Simulation summary

Formula & System & Functional & Remark & Result \\
\hline
clean Si$_{0.5}$Ge$_{0.5}$(001)-(2×1) strained to Si (−2.0%) & reaction PH3(g) → PH2* + H* (dissociative adsorption) at the two atoms of one dimer (bare Ge and bare Ge), 2.36 nm² cell & transition-state theory on rev-vdW-DF2//r2SCAN+rVV10 & r2SCAN+rVV10 missed its lab check on barriers; one random arrangement of the alloy; the adsorbed state is at another site & log10 k (s⁻¹) for barrier crossing from the adsorbed state, 400 °C 3.9; log10 k (s⁻¹) for barrier crossing from the adsorbed state, 600 °C 5.9; log10 k (s⁻¹) for barrier crossing from the adsorbed state, 800 °C 7.1; log10 k (s⁻¹) for barrier crossing from the adsorbed state, 1000 °C 8.0 \\
clean Si(001)-2×1 treated in a periodic cell of four dimers & reaction Si2H6(g) → SiH3* + SiH3* (dissociative adsorption; the two halves go to facing atoms of two dimer rows) at whichever two nearby dimer atoms give the lowest path (bare Si and bare Si), 1.18 nm² cell & transition-state theory on HSE06-D3(BJ)//r2SCAN+rVV10 & r2SCAN+rVV10 missed its lab check on barriers; a spin crossing wasn't calculated; a state with two lone dangling bonds may have a lower, spin-polarized form & log10 k (s⁻¹) for barrier crossing from the adsorbed state, 800 °C 10.4; log10 k (s⁻¹) for barrier crossing from the adsorbed state, 1000 °C 10.8 \\
amorphous SiO$_2$ with 4.1 OH groups per square nanometer & reaction O-H* + (O)2Hf(C5H5)(NMe2)* → (O)3Hf(C5H5)* + HNMe2 (later ligand exchange; following O-H* + HfCp(NMe2)3 → O-Hf(C5H5)(NMe2)2* + HNMe2 and then O-H* + O-Hf(C5H5)(NMe2)2* → (O)2Hf(C5H5)(NMe2)* + HNMe2; the grafted Hf is bonded to two O of the surface), 1.45 nm² cell & transition-state theory on HSE06-D3(BJ)//r2SCAN+rVV10 & r2SCAN+rVV10 missed its lab check on barriers; a lower path may exist; may be largely strain; one patch of a glass that a learned potential made & log₁₀ of the first-order rate constant for barrier crossing at 100 °C, in s⁻¹ -24.5; log₁₀ of the first-order rate constant for barrier crossing at 200 °C, in s⁻¹ -16.9; log₁₀ of the first-order rate constant for barrier crossing at 300 °C, in s⁻¹ -12.0; log₁₀ of the first-order rate constant for barrier crossing at 400 °C, in s⁻¹ -8.5 \\